Hf2ZrNi4Ge2Si2 [Immm] by BEEF-vdW → density of states within about 0.4 eV of the Fermi energy 0.395 states/eV per atom
MnFe5CoGe [Cm] by DFT (r2SCAN) → density of states within about 0.4 eV of the Fermi energy 0.592 states/eV per atom, DOS spin polarization near EF -24.92 %, largest atomic spin magnetic moment 2.947 μ_B
Nb2MoReS8 [No. 156] by hybrid DFT (HSE06) → density of states within about 0.4 eV of the Fermi energy 0.242 states/eV per atom, DOS spin polarization near EF -16.28 %, largest atomic spin magnetic moment 0.589 μ_B
InGaNAs [No. 6] by DFT (PBEsol) → density of states within about 0.4 eV of the Fermi energy 0.152 states/eV per atom
Sc2CoNiZn2 [No. 12] by DFT (PBEsol) → density of states within about 0.4 eV of the Fermi energy 0.772 states/eV per atom, relative energy vs. Pmma ordering -4.922 meV/atom
WTi2IrO8 [No. 35], uniaxial [001] strain of +1.5%, laterally clamped by DFT (r2SCAN) → density of states within about 0.4 eV of the Fermi energy 0.253 states/eV per atom, E_strained − E_unstrained 2.650 meV/atom, σ_uniaxial (tensile > 0) 5.633 GPa
SnAu2H8 [No. 2] by HSE06+D3(BJ) (remark: doubtful: the average over energy may be far from the value at the Fermi level itself, and can even change the other way) → density of states within about 0.4 eV of the Fermi energy 0.017 states/eV per atom
Ti2Nb2Cr6CoNi [No. 10] by DFT (r2SCAN) → density of states within about 0.4 eV of the Fermi energy 1.191 states/eV per atom
Ta8Nb2Pd [No. 12], uniaxial [010] strain of +1.6%, laterally clamped by DFT (r2SCAN) → density of states within about 0.4 eV of the Fermi energy 0.940 states/eV per atom, E_strained − E_unstrained 3.756 meV/atom, σ_uniaxial (tensile > 0) 4.327 GPa
C12H8Br2AuN4 [No. 2], P = 2.5 GPa by r2SCAN+D4 (remark: doubtful: the average over energy may be far from the value at the Fermi level itself, and can even change the other way) → density of states within about 0.4 eV of the Fermi energy 0.104 states/eV per atom
Au8Zn3 [No. 12] by TM → density of states within about 0.4 eV of the Fermi energy 0.262 states/eV per atom
Ga2Al6P6BiSb [Cm], at 1.5 GPa by DFT (r2SCAN) (remark: doubtful: the average over energy may be far from the value at the Fermi level itself, and can even change the other way) → density of states within about 0.4 eV of the Fermi energy 0.076 states/eV per atom
WMo2TiSe8 [No. 156], uniaxial strain ∥ [11-20]: +3.6% by r2SCAN+D3(BJ) → density of states within about 0.4 eV of the Fermi energy 0.152 states/eV per atom, E_strained − E_unstrained 12.13 meV/atom, σ_uniaxial (tensile > 0) 5.010 GPa
ordered Zr0.5Ti1.5B [No. 2], (100)-plane biaxial strain: +1.5% by DFT (r2SCAN) → density of states within about 0.4 eV of the Fermi energy 0.719 states/eV per atom, E_strained − E_unstrained 6.402 meV/atom, avg. in-plane stress (+ = tension) 4.729 GPa
NbMoSeTe3 [No. 187] by MS-PBEl → density of states within about 0.4 eV of the Fermi energy 0.545 states/eV per atom
LaPdSb2 [No. 129], same cell size and shape as UPdSb2 by HSE12 → density of states within about 0.4 eV of the Fermi energy 0.450 states/eV per atom
Y5HfN6 [No. 12], P = 10 GPa by DFT (PBEsol) → density of states within about 0.4 eV of the Fermi energy 0.117 states/eV per atom
Yb3Ag2HgGe3 [No. 38] by LAK → density of states within about 0.4 eV of the Fermi energy 0.480 states/eV per atom
ordered TaTe1.75S0.25 [No. 6], (001)-plane biaxial strain: +3% by r2SCAN+rVV10 → density of states within about 0.4 eV of the Fermi energy 0.520 states/eV per atom
VTi5ZrN7 [No. 160] by AM05 → density of states within about 0.4 eV of the Fermi energy 0.455 states/eV per atom
Mg2Pt9Ni [No. 123] by DFT (LDA) → density of states within about 0.4 eV of the Fermi energy 0.988 states/eV per atom
SnCu3O4 [No. 7] by DFT (r2SCAN) → density of states within about 0.4 eV of the Fermi energy 0.361 states/eV per atom, DOS spin polarization near EF -66.34 %, largest atomic spin magnetic moment 0.378 μ_B
ZrMoSi2C4 [P3m1], P3m1 order with 40% unlike pairs by DFT (r2SCAN) (remark: doubtful: the average over energy may be far from the value at the Fermi level itself, and can even change the other way) → density of states within about 0.4 eV of the Fermi energy 0.355 states/eV per atom
BaNb5O8 [P4/m] by r2SCAN+SOC → density of states within about 0.4 eV of the Fermi energy 0.165 states/eV per atom